DFT results

Calculations on a defect pair of interstitial hydrogen and silicon substituting for hafnium in hafnium zirconate [Pc, #7] (polar orthorhombic phase, Hf and Zr in alternate (001) planes, charge +1, atom: O with 1 H at 0.98 Å, 1 Si at 1.81 Å, 1 Zr at 2.58 Å and 1 Hf at 2.64 Å, 1.0 Å from the defect) with HSE06 ΔSCF on r2SCAN geometries (remark: such values missed their lab check) yield an O 1s core-level shift relative to the same site in the perfect crystal of 2.07 eV and an O 1s XPS chemical shift vs. the mean of all oxygen sites in the defect-free crystal of 1.83 eV.